Crystal  Case  Functional  Remark  Result
bare TiN(100)  MoO2Cl2 adsorbed on a full inhibitor layer of butanoic acid (bound by nPrCOOH → C4H7O2* + ½ H2; 5.6 per nm²), 1.78 nm² cell  transition-state theory on optB88-vdW//r2SCAN+rVV10  not checked against measurements; the adsorbed precursor is ionized, so this holds only at about one per cell; with estimated vibrations  Arrhenius activation energy of molecular desorption (400 °C) 0.68 eV; log10 of the rate constant of molecular desorption in s⁻¹ (250 °C) 9.9; log10 of the rate constant of molecular desorption in s⁻¹ (400 °C) 11.4; log10 of the rate constant of molecular desorption in s⁻¹ (550 °C) 12.3
amorphous HfO2 with 6.7 OH per nm²  reaction O-H* + Hf(NEtMe)4 → O-Hf(NEtMe)3* + HNEtMe (Hf(NEtMe)4 = tetrakis(ethylmethylamido)hafnium) at a full inhibitor layer of ethanol (bound by EtOH + OH* → C2H5O* + H2O; 5.9 per nm²), less one molecule per cell,, 1.19 nm² cell  optB88-vdW//r2SCAN+rVV10  not checked against measurements; one patch of a glass that a learned potential made  transition-state energy (relative to the separated reactants) 1.11 eV; shift of the transition-state energy by the inhibitor (inhibited less uninhibited surface, each at its best site) 3.29 eV; reaction energy (from the separated reactants to the adsorbed products) 0.22 eV; reaction energy (from the separated reactants to the separated products) 0.13 eV
OH-terminated amorphous SiO2 (4.1 OH nm⁻²)  RuO4 adsorbed on a full inhibitor layer of (dimethylamino)dimethyl(octyl)silane (bound by SiMe2(nOct)(NMe2) + H* → SiC10H23* + C2H7N; 2.8 per nm²), less one molecule per cell,, surface cell area 1.45 nm²  rev-vdW-DF2//r2SCAN+rVV10  not checked against measurements; a better pose may have been missed; one patch of a glass that a learned potential made; the reference layer relaxed to a lower form; the slab has a lower form  molecular adsorption energy (negative if bound) -0.38 eV
0.50 ML O/W(110) in the (2×1) phase (3-fold hollow sites)  reaction RuCp2 → C10H9Ru* + H* (by C-H scission, on the surface's metal atoms; RuCp2 = bis(cyclopentadienyl)ruthenium), surface cell area 1.13 nm²  rev-vdW-DF2//r2SCAN+rVV10  not checked against measurements  reaction energy (from the separated reactants to the adsorbed products) -0.83 eV
bare Cu(111)  bis(ethylcyclopentadienyl)ruthenium adsorbed on a full inhibitor layer of thiophene (bound by thiophene → C4H3S* + ½ H2; 4.7 per nm²), less one molecule per cell,, 1.48 nm² cell  r2SCAN+rVV10  not checked against measurements  molecular adsorption energy (negative if bound) -0.95 eV
bare Ru(0001) surface  reaction [C3H3N2]* + Ru(tmm)(CO)3 → [C3H3N2]Ru(tmm)(CO)2* + CO (Ru(tmm)(CO)3 = tricarbonyl(trimethylenemethane)ruthenium) at a full inhibitor layer of imidazole (bound by imidazole → C3H3N2* + ½ H2; 4.4 per nm²), less one molecule per cell,, in-plane cell area 1.57 nm², pressure of the gas 10 Pa  transition-state theory on r2SCAN+rVV10  not checked against measurements; from a constrained structure, not a true saddle; other bonds change too; the top may be a constrained point on the way into the layer; with estimated vibrations  log10 of the prefactor of the reaction from the adsorbed state in s⁻¹ (250 °C) 12.5; log10 of the rate constant of the reaction from the adsorbed state in s⁻¹ (250 °C) -5.1